First-principles data

| compound | space group | case | functional | remark | result |
|---|---|---|---|---|---|
| K5AgO2Te | P4/mmm, tetragonal | - | evGW0@r²SCAN | - | computed minimum direct band gap 3.138 eV |
| SbSeI (antimony selenoiodide) | Pnma, orthorhombic | (001) biaxial strain, ε = +1.5% | HSE06@PBE | - | computed minimum direct band gap 2.063 eV |
| monoclinic NiCo2Se4 | - | - | PBEsol+DMFT | - | largest long-lived d-shell local moment in the paramagnetic state 0.242 Bohr magnetons; maximum instantaneous local moment of a d shell 1.375 Bohr magnetons; quasiparticle mass enhancement 1.442 |
| Fe3Sn2 | R-3m, rhombohedral | (0001) biaxial strain, ε = -1.5% | MACE-MPA-0 (machine-learned potential) | - | atomic volume 15.9 A^3/atom |
| La6UO12 | R-3, rhombohedral | - | PBEsol+SOC | - | computed minimum direct band gap 1.881 eV |
| Ti2Co7 | Fmmm, orthorhombic | - | LDA | - | net magnetization 0.78 μ_B/atom |
| Al2STe2 | Imm2 | - | GGA-PBEsol | - | vt (polycrystal) 2.054 km s⁻¹; θD^el 221.7 K |
| ordered Hf0.75Zr0.25Sb0.5As0.5 | P-3m1, trigonal | (10-10) biaxial strain, ε = +3% | HSE | - | computed VBM–CBM gap 0.00 eV |
| ordered Sc2Cd0.5Zn0.5Cu | R-3m, rhombohedral | (0001) biaxial strain, ε = +0.75% | GGA-PBEsol | - | atomic volume 18.3 A^3/atom |
| TiCo6Pt5 | Cmmm | - | r²SCAN | doubtful | mean density of states in a window of roughly ±0.4 eV centred on EF 0.827 states/eV per atom; spin polarization P close to the Fermi level -54.45 %; maximum local spin moment 1.976 Bohr magnetons |
| IrCoRhAl4 | Amm2, orthorhombic | (001) biaxial strain, ε = +1% | BEEF-vdW | - | mean density of states in a window of roughly ±0.2 eV centred on EF 0.462 states/eV per atom; strain energy 2.837 meV/atom; average in-plane stress (σxx + σyy)/2 (tensile > 0) 3.100 GPa |
| ScPd2Ga4 | R-3m, rhombohedral | [11-20] axis strained uniaxially by -1% | r²SCAN | - | c lattice constant 21.48 Å; ρ 7.664 g/cm3; mean nearest-neighbour distance 2.584 Å; shortest Ga–neighbor distance in the first coordination shell 2.549 Å; longest Ga bond length in the first coordination shell 3.008 Å; mean transverse strain ε_trans 0.375 % |